| Compound | Symmetry | Case | Functional | Result |
|---|---|---|---|---|
| Ge2SiSr5 | I4/mcm | neutral germanium monovacancy (VGe), 32-atom cell | r²SCAN | DOS within ~0.4 eV of E_F 0.342 states/eV per atom |
| Hf3O8Sn | C2/m | neutral oxygen monovacancy (VO) (site 2 of 3), 36-atom cell, from the pure elements | r2SCAN+rVV10 | formation energy 5.15 eV |